First-principles data

*CH₃OH → *CH₂OH + *H on CH₂CHCH₂*-precovered Ir(111), 2.9 CH₂CHCH₂* nm⁻² (cell cross-section 1.03 nm^2) was studied in optB88-vdW//rev-vdW-DF2 (remark: the same calculation in rev-vdW-DF2 missed its lab check on clean surfaces' barriers), where its reaction barrier measured from the adsorbed reactant equals 0.96 eV, its reverse barrier height, E_b,rev, from products at infinite separation on the surface equals 0.92 eV and its apparent activation energy relative to the gas-phase reactant equals 0.39 eV. the reaction Al(EtCp)Cl* → Al(EtCp)* + Cl* on Al-terminated Ni2Al3(10-11) was studied in r²SCAN+rVV10//rev-vdW-DF2 (remark: the same calculation in rev-vdW-DF2 missed its lab check), where its reaction barrier measured from the adsorbed reactant equals 0.20 eV. the reaction NH3* → NH2* + H* on Mo(110) precovered with 1.7 acac per nm² (1.75 nm² cell, acac: acetylacetonate) was studied in RPBE//rev-vdW-DF2 (remark: the search may have missed a lower arrangement of the layer), where its reaction barrier measured from the adsorbed reactant equals 0.92 eV and its reverse barrier height, E_b,rev, from products at infinite separation on the surface equals 1.84 eV. N₂O* → N₂* + O* on Rh(111) precovered with 9.9 O/nm² (cell cross-section 1.01 nm^2) was studied in optB88-vdW//rev-vdW-DF2 (remark: the same calculation in rev-vdW-DF2 missed its lab check on clean surfaces' barriers; the barrier may be far too high, as the path may not begin at the reactant's lowest pose; the layer rearranges into a higher form than its reference, and a lower one may exist; the search may have missed a lower arrangement of the layer), where its reaction barrier measured from the adsorbed reactant equals 1.07 eV and its apparent activation energy relative to the gas-phase reactant equals 0.77 eV. Within RPBE//rev-vdW-DF2, the reaction Cu(hfac)2* → Cu(hfac)* + hfac* on Al-terminated θ-CuAl2(001) precovered with 21.9 Cu per nm² (1.83 nm² cell, hfac: hexafluoroacetylacetonate) (remark: the surface itself rearranges; the layer rearranges into a lower form than its reference; it may split as it lands; counts from the reactant's rearranged layer; the layer is metastable; only an estimate, as no saddle converged) is found to have a reaction barrier measured from the adsorbed reactant of 0.96 eV. Within RPBE//rev-vdW-DF2, the reaction CH3OH* → CH2OH* + H* on Ru(0001) precovered with 11.8 O per nm² (1.02 nm² cell) (remark: the barrier may be too high, as the path starts above the reactants' lowest state) is found to have a reaction barrier measured from the adsorbed reactant of 1.35 eV, a reverse barrier height, E_b,rev, from products at infinite separation on the surface of 0.57 eV, an apparent activation energy relative to the gas-phase reactant of 1.37 eV and a transition-state energy relative to that on the clean surface, both referenced to the gas phase of 0.61 eV. Within r²SCAN+rVV10//rev-vdW-DF2, the elementary step AlH(CH₃)* + * → AlH* + CH₃* on Al-terminated NiAl(100) (remark: the same calculation in rev-vdW-DF2 missed its lab check) is found to have a reaction barrier measured from the adsorbed reactant of 0.81 eV. the splitting of surface-bound SiBr₃I into surface-bound SiBr₂I and one bromine adatom on the molybdenum/silicon-terminated (110) face of tetragonal MoSi₂ was studied in optB88-vdW//rev-vdW-DF2 (remark: the same calculation in rev-vdW-DF2 missed its lab check; the barrier may be too low, as DFT didn't follow the whole path), where its reaction barrier measured from the adsorbed reactant equals 0.30 eV and its apparent activation energy relative to the gas-phase reactant equals -2.48 eV. Within optB88-vdW//rev-vdW-DF2, the elementary step AlH(CH₃)₂Cl* → AlH(CH₃)Cl* + CH₃* over Al/Cu-terminated η2-CuAl(001) with lattice axes ordered b < c < a (remark: the same calculation in rev-vdW-DF2 missed its lab check) is found to have a reaction barrier measured from the adsorbed reactant of 0.29 eV. Within RPBE//rev-vdW-DF2, the reaction Ti(N(CH3)2)Cl* → TiCl* + N(CH3)2* on Si/Ti-terminated Ti5Si3(0001) (remark: the program warned about an electronic state) is found to have a reaction barrier measured from the adsorbed reactant of 0.53 eV. the reaction cyclo[CH(SiI)CHCHCHCH]* → (Cp)* + SiI* on Ni/Si-terminated NiSi(010) (axes b < a < c) was studied in RPBE//rev-vdW-DF2, where its reaction barrier measured from the adsorbed reactant equals 0.56 eV. the reaction SiHCl3* → SiCl3* + H* on Si-terminated C54-TiSi2(111) precovered with 10.3 Cl per nm² (1.36 nm² cell) was studied in rev-vdW-DF2 (remark: this method missed its lab check on clean surfaces' barriers; the surface itself rearranges; the layer rearranges into a lower form than its reference; the layer has a lower arrangement that the search missed; the barrier may be too high, as the path starts above the reactants' lowest state; counts from the reactant's rearranged layer; the top may be too high, as its layer is in a higher form than the reactant's; may include a further rebuilding of the surface; a lower path, on which other bonds change too, may exist), where its reaction barrier measured from the adsorbed reactant equals 2.03 eV.